Computed values

| compound | case | functional | remark | length of the shortest iridium–iridium bond [Å] | max. Ir-Ir bond distance [Å] | bond length between surface Ir and adsorbate Cl [Å] |
|---|---|---|---|---|---|---|
| clean Ir(111) | surface Ir atom (bonded to 9 Ir, and to Cl of the adsorbate; level with the adsorbate-free surface's top heavy atom; one of 3 alike) beside reacted SiHCl3 (split into Cl2Si (on Ir), H (on Ir) and Cl (on Ir)), adsorbed at an areal density of 0.98/nm² | r2SCAN+rVV10 | other products may be lower | 2.64 | 2.78 | 2.49 |